Computed values

Calculations on the (S(Si) + F(i)) complex in diamond cubic silicon (net charge +1 e) with DFT-r2SCAN (remark: such values missed their lab check; one k-point can split like atoms by about 0.3 eV; the frozen core may make Si's shifts 10 to 20% too large) yield an initial-state contribution to the Si 2p XPS binding-energy shift from the pristine crystal, averaged over 2 atoms 2.4 Å from the defect centre of 1.09 eV, a ΔEB(Si 2p) w.r.t. perfect bulk (initial-state approx., 1 atom, 2.5 Å from defect center) of 1.08 eV, a ΔEB(Si 2p) w.r.t. perfect bulk (initial-state approx., 1 atom, 2.8 Å from defect center) of 0.82 eV, an initial-state contribution to the Si 2p XPS binding-energy shift from the pristine crystal, averaged over 5 atoms 3.8 Å from the defect centre of 0.43 eV, a Si 2p BE(defective) − BE(pristine), initial state only, 3-atom mean for the lower-valued of 2 kinds of site at 4.0 Å from the defect centre of 0.09 eV and a Si 2p BE(defective) − BE(pristine), initial state only, 3-atom mean for the higher-valued of 2 kinds of site at 4.0 Å from the defect centre of 0.23 eV.